First-principles data

AsBr6Fr2Na (Fm-3m, #225), V_Fr× defect, 40-atom simulation cell by DFT-LDA (remark: doubtful) -> total spin moment per cell 0.001 Bohr magnetons, largest atomic spin magnetic moment 0.000 Bohr magnetons
zircon-type O4ScV (I41/amd, #141), Se_V defect, 1-in-6 replacement by r²SCAN -> total spin moment per cell 1 Bohr magnetons, largest atomic spin magnetic moment 0.166 Bohr magnetons
trirutile NiO6Ta2, Ag_Ta defect, 1-in-8 replacement by r2SCAN+rVV10 -> total spin moment per cell 7.984 Bohr magnetons, largest atomic spin magnetic moment 1.729 Bohr magnetons
Mg3V2O8 (Cmce), Ge substituting for V, 1 in 4 by PBEsol+SOC -> total spin moment per cell 1 Bohr magnetons, largest atomic spin magnetic moment 0.263 Bohr magnetons, magnitude of the largest atomic orbital magnetic moment 0.003 Bohr magnetons
Ba2HN (R3m, #160), O_N defect, 1-in-7 replacement by BLYP (remark: doubtful) -> total spin moment per cell 0.001 Bohr magnetons, largest atomic spin magnetic moment 0.000 Bohr magnetons
beta-F6Na2Th, H_i× defect, 27-atom simulation cell by TASK -> total spin moment per cell 1 Bohr magnetons, largest atomic spin magnetic moment 0.457 Bohr magnetons
AlSCl (P21/m), neutral Al vacancy, 48-atom cell by DFT-LDA -> total spin moment per cell 1 Bohr magnetons, largest atomic spin magnetic moment 0.497 Bohr magnetons
Mn2V3O8 (C2/m), neutral Mn-on-V antisite (site 1 of 2), 26-atom cell by HSE -> total spin moment per cell 28 Bohr magnetons, largest atomic spin magnetic moment 4.554 Bohr magnetons
HfPt2S3Se3 (P3m1, #156), Br_S defect (site 1 of 3), 1-in-12 replacement by r2SCAN+D3(BJ) (remark: doubtful) -> total spin moment per cell 1 Bohr magnetons, largest atomic spin magnetic moment 0.165 Bohr magnetons
InGa3Al2N6 (P31m), neutral N vacancy (next to 2 Al, 1 Ga and 1 In), 36-atom cell by MVS -> total spin moment per cell 0.999 Bohr magnetons, largest atomic spin magnetic moment 0.186 Bohr magnetons
AuCaNSr (P21/m, #11), Pb_Ca defect, 1-in-8 replacement by GGA-PBEsol (remark: doubtful: the moment doesn't fit the electron count, so bands are partly filled on this k-mesh) -> total spin moment per cell 0.882 Bohr magnetons, largest atomic spin magnetic moment 0.240 Bohr magnetons
Mg3MoN4 (C2/m, #12), V_Mg× defect (site 2 of 2), 48-atom simulation cell by r²SCAN (remark: doubtful: the moment doesn't fit the electron count, so bands are partly filled on this k-mesh) -> total spin moment per cell 1.814 Bohr magnetons, largest atomic spin magnetic moment 0.343 Bohr magnetons
Al4CuMo (P4/mmm, #123), vanadium atom occupying a molybdenum lattice site, 1-in-4 replacement by optB88-vdW (remark: doubtful) -> total spin moment per cell 0.857 Bohr magnetons
TiSn3S8 (P-3m1), Sb substituting for S (site 3 of 4), 1 in 24 by TASK (remark: doubtful: the moment doesn't fit the electron count, so bands are partly filled on this k-mesh) -> total spin moment per cell 0.750 Bohr magnetons, largest atomic spin magnetic moment 0.166 Bohr magnetons
CuAu-ordered AlCuS2, Co_Cu defect, 1-in-16 replacement by r²SCAN -> total spin moment per cell 2 Bohr magnetons, largest atomic spin magnetic moment 1.788 Bohr magnetons
PbCdI4 (C2/m), In substituting for Cd, 1 in 6 by vdW-DF-cx (remark: doubtful) -> total spin moment per cell 0.500 Bohr magnetons, largest atomic spin magnetic moment 0.157 Bohr magnetons